{"formula": "AlN", "case": "Ti-for-Al substitution adjacent to a C-for-N substitution (Ti_Al–C_N), charge +1, spin 1/2, about C3v symmetry, nucleus: Ti with 3 N at 1.92 Å and 1 C at 1.97 Å, part of the defect, 1.97 Å from the atom with the most spin", "xc": "PBEsol on HSE06 geometries", "remark": "transition-metal guests' couplings missed their lab check; the orbital term is left out, and may be large", "axial component of the ⁴⁷Ti hyperfine tensor, (A∥ − a_iso)/2 [MHz]": -7.25}
{"formula": "MgO", "case": "Ti-for-Mg substitution adjacent to a F-for-O substitution (Ti_Mg–F_O), charge +1, spin 1, about C4v symmetry, nucleus: Ti with 5 O at 2.13 to 2.16 Å and 1 F at 2.24 Å, part of the defect and with the most spin", "xc": "HSE06", "remark": "transition-metal guests' couplings missed their lab check; the orbital term is left out, and may be large", "axial component of the ⁴⁷Ti hyperfine tensor, (A∥ − a_iso)/2 [MHz]": -7.53}
{"formula": "rutile TiO2", "sg": "P42/mnm", "case": "Tc on Ti's site, charge -2, spin 3/2, about Cs symmetry, nucleus: Ti with 6 O at 1.87 to 2.02 Å, 3.56 Å from the atom with the most spin", "xc": "PBEsol on HSE06 geometries", "remark": "hardly checked against measurements for such a metal; this charge is never the stable one; the orbital term is left out, and may be large", "axial component of the ⁴⁷Ti hyperfine tensor, (A∥ − a_iso)/2 [MHz]": -0.67}
{"formula": "tetragonal SrTiO3", "sg": "I4/mcm", "case": "Mo on Ti's site, charge -1, spin 3/2, about C4h symmetry, nucleus: Ti with 6 O at 1.88 to 1.99 Å, 3.9 Å from the atom with the most spin, mean of 6 alike", "xc": "HSE06", "remark": "hardly checked against measurements for such a metal; some of the distortion may be the host's own; the orbital term is left out, and may be large", "axial component of the ⁴⁷Ti hyperfine tensor, (A∥ − a_iso)/2 [MHz]": -0.23}